Simulation summary

Within rev-vdW-DF2, the reaction RuCp2* → Ru(Cp)* + (Cp)* on Ru(10-11) (remark: this method missed its lab check; the saddle is mainly another motion than the bond's breaking) is found to have an activation barrier relative to the adsorbed reactant of 1.25 eV and a transition-state energy referenced to the vapour-phase reactant of -0.10 eV.
C2H5* → CH3* + CH2* on Si-terminated C54-TiSi2(111) was studied in rev-vdW-DF2 (remark: this method missed its lab check), where its activation barrier relative to the adsorbed reactant equals 1.91 eV.
the reaction CH2* → CH* + H* on Al-terminated Al3Ti(110) was studied in RPBE//rev-vdW-DF2, where its activation barrier relative to the adsorbed reactant equals 0.71 eV.
the dissociation of adsorbed CF2O into adsorbed CF2 and O on Ir(111) was studied in rev-vdW-DF2 (remark: this method missed its lab check), where its activation barrier relative to the adsorbed reactant equals 0.78 eV and its transition-state energy referenced to the vapour-phase reactant equals 0.30 eV.
Within r2SCAN+rVV10//rev-vdW-DF2, the reaction Al(Me-amd)(CH3)2* → Al(CH3)2* + Me-amd* on Al-terminated θ-CuAl2(001) (Me-amd: N,N'-dimethylacetamidinate) (remark: the same calculation in rev-vdW-DF2 missed its lab check) is found to have an activation barrier relative to the adsorbed reactant of 0.82 eV and a transition-state energy referenced to the vapour-phase reactant of -1.17 eV.
the reaction Rh(CH2CHCH2)(CO)2(a) → Rh(CH2CCH2)(CO)2(a) + H(a) on RhSi(011) in the MnP structure with Si termination (axes b < a < c) was studied in RPBE//rev-vdW-DF2 (remark: the barrier may be too low, as DFT didn't follow the whole path), where its activation barrier relative to the adsorbed reactant equals 1.72 eV and its transition-state energy referenced to the vapour-phase reactant equals 0.68 eV.
the dissociation of adsorbed CH3CCHC into adsorbed CH2CCHC and H on Co(0001) was studied in rev-vdW-DF2 (remark: this method missed its lab check), where its activation barrier relative to the adsorbed reactant equals 0.43 eV.
Within optB88-vdW//rev-vdW-DF2, HCOOH(a) → HCO(a) + OH(a) on the molybdenum (321) surface (remark: the same calculation in rev-vdW-DF2 missed its lab check) is found to have an activation barrier relative to the adsorbed reactant of 0.22 eV and a transition-state energy referenced to the vapour-phase reactant of -1.54 eV.
Within optB88-vdW//rev-vdW-DF2, the dissociation of adsorbed NH2 into adsorbed NH and H on Pt(111) (remark: the same calculation in rev-vdW-DF2 missed its lab check) is found to have an activation barrier relative to the adsorbed reactant of 1.23 eV.
Within r2SCAN+rVV10//rev-vdW-DF2, the reaction CH3NH* → CH2NH* + H* on Ru/Si-terminated CsCl-type RuSi(110) (remark: the same calculation in rev-vdW-DF2 missed its lab check) is found to have an activation barrier relative to the adsorbed reactant of 0.87 eV.
Within r2SCAN+rVV10//rev-vdW-DF2, the reaction cyclo[CH(SiCl)CHCHCHCH]* → cyclo[CH(Si)CHCHCHCH]* + Cl* on Si-terminated hexagonal MoSi2(10-11) (remark: the same calculation in rev-vdW-DF2 missed its lab check) is found to have an activation barrier relative to the adsorbed reactant of 0.36 eV.
MoO2(NH2)Cl* dissociation to MoO2Cl* + NH2* on β-Mo2N(001) (Mo/N termination) was studied in rev-vdW-DF2 (remark: this method missed its lab check), where its activation barrier relative to the adsorbed reactant equals 0.92 eV.
Within rev-vdW-DF2, the dissociation of adsorbed SiHCl3 into adsorbed SiCl3 and H on Rh(211) (remark: this method missed its lab check; it probably has a faster way to split; further bonds break past the saddle) is found to have an activation barrier relative to the adsorbed reactant of 0.08 eV and a transition-state energy referenced to the vapour-phase reactant of -0.85 eV.
the elementary step SiH3CH3* → SiH2CH3* + H* on the Si-terminated (011) surface of IrSi (axes b < a < c) was studied in r2SCAN+rVV10//rev-vdW-DF2 (remark: the same calculation in rev-vdW-DF2 missed its lab check; the saddle has no imaginary mode on a rigid slab; it probably has a faster way to split; the saddle is mainly another motion than the bond's breaking), where its activation barrier relative to the adsorbed reactant equals 0.07 eV and its transition-state energy referenced to the vapour-phase reactant equals -0.42 eV.
Within optB88-vdW//rev-vdW-DF2, the dissociation of adsorbed SiH3SiH into adsorbed SiH3 and SiH on the Si-terminated CoSi2(111) surface (remark: the same calculation in rev-vdW-DF2 missed its lab check; an earlier saddle may be higher) is found to have an activation barrier relative to the adsorbed reactant of 0.58 eV.
the elementary step cyclo[CH(SiH3)CHCHCHCH]* → cyclo[CH(SiH2)CHCHCHCH]* + H* on the Co/Si-terminated CoSi(100) surface was studied in optB88-vdW//rev-vdW-DF2 (remark: the same calculation in rev-vdW-DF2 missed its lab check; the barrier may be too low, as DFT didn't follow the whole path; it probably has a faster way to split), where its activation barrier relative to the adsorbed reactant equals 0.18 eV and its transition-state energy referenced to the vapour-phase reactant equals -1.83 eV.
the reaction AlCpCl* → AlCl* + (Cp)* on Al-terminated γ-TiAl(110) was studied in rev-vdW-DF2 (remark: this method missed its lab check; the saddle has no imaginary mode on a rigid slab), where its activation barrier relative to the adsorbed reactant equals 0.42 eV.
Within rev-vdW-DF2, the reaction SiBr4* → SiBr3* + Br* on Si-terminated NbSi2(10-12) (remark: this method missed its lab check) is found to have an activation barrier relative to the adsorbed reactant of 0.27 eV and a transition-state energy referenced to the vapour-phase reactant of -0.24 eV.
Within r2SCAN+rVV10//rev-vdW-DF2, F–H bond cleavage in adsorbed HF, leaving F* and H*, on Ti5Si3(0001) with mixed Si/Ti termination (remark: the same calculation in rev-vdW-DF2 missed its lab check; run without spin, with rev-vdW-DF2's change with spin added; the program warned about an electronic state) is found to have an activation barrier relative to the adsorbed reactant of 0.03 eV and a transition-state energy referenced to the vapour-phase reactant of -0.60 eV.
Within optB88-vdW//rev-vdW-DF2, SiClF* → SiF* + Cl* on the Ni/Si-terminated NiSi(010) surface (lattice parameters b < a < c) (remark: the same calculation in rev-vdW-DF2 missed its lab check; the surface itself rearranges) is found to have an activation barrier relative to the adsorbed reactant of 0.41 eV.
the reaction Ta(NH3)I4* → TaI4* + NH3* on N-terminated ε-TaN(10-11) was studied in r2SCAN+rVV10//rev-vdW-DF2 (remark: the same calculation in rev-vdW-DF2 missed its lab check), where its activation barrier relative to the adsorbed reactant equals 0.56 eV.
the dissociation of adsorbed CH3CH2I into adsorbed CH2CH2I and H on Cu(111) was studied in RPBE//rev-vdW-DF2 (remark: a reactant or product has no intact minimum; the reactant is unbound in this method, so this means little), where its activation barrier relative to the adsorbed reactant equals 1.67 eV.
Within rev-vdW-DF2, the elementary step *HCl → *Cl + *H on the Al-terminated (110) surface of Al3Ta (remark: this method missed its lab check) is found to have an activation barrier relative to the adsorbed reactant of 0.15 eV and a transition-state energy referenced to the vapour-phase reactant of -0.13 eV.
the reaction Rh(acac)* → Rh* + acac* on Al/Rh-terminated RhAl(110) (acac: acetylacetonate) was studied in RPBE//rev-vdW-DF2 (remark: an earlier saddle may be higher), where its activation barrier relative to the adsorbed reactant equals 0.68 eV.